Calculated properties

| Crystal | Space group | Case | Functional | Remark | Result |
|---|---|---|---|---|---|
| Ti₄CoAl₃(010) | Cm, monoclinic | 6.0 Å thick film | HISS | doubtful: it includes the strain energy of another functional's geometry | specific surface energy 2.03 J m⁻² |
| Ti₅V₇(101̄0) | P3̄m1, trigonal | 4.3 Å thick film | DFT-HSE06 | - | calculated bandgap energy 0.00 eV |
| Cd2Hg2ZnTe5 | I-4m2 | (100) surface, 4.5 Å film | BEEF-vdW | - | calculated minimum direct energy gap 1.448 eV |
| VNi | P4/nmm, tetragonal | Ag substituting for Ni, substituted fraction x = 1/16 | DFT-HSE06 | - | substitutional energy 1.70 eV |
| BaInBi₄ | F4̄3m, cubic | - | SCAN+rVV10 | - | optical reflectivity at a wavelength of 589 nm 64.28 %; refractive index at 589 nm 2.445; extinction coefficient k at 589 nm 3.939; refractive index at 193 nm 0.575; extinction coefficient k at 193 nm 1.835 |
| CuSn₂GaO₄ | C2/m, monoclinic | - | DFT-PBEsol | - | ΔEf -1.29 eV per atom |
| TiTaRuCo | Pmmm, orthorhombic | - | PBEsol+DMFT | - | highest long-lived on-site d-electron moment in the paramagnetic (PM) phase 0.872 μ_B; maximum short-time (τ = 0) d-shell moment 1.590 μ_B |
| LuSc₂CuO₆ | P1̄, triclinic | - | DFT-r2SCAN | doubtful | harmonic average of the effective mass of holes over crystal directions 1.334 mₑ |